Calculated properties

In₂Ga₄Te₅Se (Cm), two-dimensional structure, 2L by r2SCAN+D3(BJ) => cleavage energy E_cl 0.26 J/m^2
AgGe₂As₃ (Cc), Se atom occupying an As lattice site (Se_As) (site 1 of 3), substituted fraction x = 1/18 by hybrid DFT (HSE06) => calculated highest occupied to lowest unoccupied eigenvalue gap 0.000 eV
HfPdZn₄ (P6/mmm) by DFT (r2SCAN) => DOS within ~0.4 eV of E_F 0.313 states/eV per atom
Mg₃CuAl₃Ge₂ (P6̄2m) by DFT (r2SCAN) => R(589 nm) 65.88 %, n(589 nm) 4.327, extinction coefficient k at 589 nm 4.728, n(193 nm) 0.546, extinction coefficient k at 193 nm 2.342
MgMn₅O₈ (I4̄m2), Re atom occupying a Mn lattice site (Re_Mn) (site 1 of 2), substituted fraction x = 1/10 by SCAN (remark: not the ground state) => total magnetization of the cell 41.95 μB, largest local magnetic moment (spin contribution) 4.468 μB
Y5GaGe3 (Cm) by N12 => DOS within ~0.4 eV of E_F 0.705 states/eV per atom
hexagonal close-packed Ba(0001) slab, 10.7 Å thin film by MACE-MPA-0 (machine-learned potential) => surface energy γ 0.24 J/m^2
Mg₃Y₃PdCuGa (P6̄) by DFT (r2SCAN) => lattice constant a 7.470 Å, c-axis lattice parameter 4.072 Å
Sc4CS3 (I4/mmm) by DFT (PBEsol) => formation enthalpy -1.69 eV/atom
gamma2-Mn5Al8 (R3m), Re substituting for Mn (next to 6 Al and 6 Mn), 1 in 10 by MACE-MPA-0 (machine-learned potential) => substitution energy 0.13 eV
Be₃HgTe₂S₂ (Cmm2) by DFT (PBEsol) => longitudinal sound velocity v_l (polycrystalline) 4.420 km/s, S-wave velocity of the polycrystalline material 2.394 km/s, Debye temperature (elastic) 290.4 K
Sr₂CoAuN (P4/mmm), neutral Co antisite on the Au site (Co_Au), 30-site supercell by DFT (r2SCAN) (remark: doubtful) => DOS spin polarization near E_F -29.10 %, total magnetization of the cell 3.456 μB, largest local magnetic moment (spin contribution) 1.948 μB
Ta₃Mo₅(100) slab (I4mm), 4.5 Å thin film by DFT (PBEsol) => DOS within ~0.2 eV of E_F 1.231 states/eV per atom
Ti₂Pt₂Pd(100) slab (P4/mbm), 3.6 Å thin film by r2SCAN+SOC (remark: doubtful: it includes the strain energy of another functional's geometry) => surface energy γ 1.95 J/m^2
PtAuGa₂ (P3̄m1) by DFT (PBEsol) => DOS within ~0.4 eV of E_F 0.368 states/eV per atom, Hill-averaged shear modulus G_H 22.69 GPa, E_VRH 64.22 GPa, c11 130.6 GPa, c12 123.0 GPa, c13 91.38 GPa
BaPd₂GeAs(100) slab (I4/mmm), 4.4 Å thin film by DFT (PBEsol) => work function φ 3.61 eV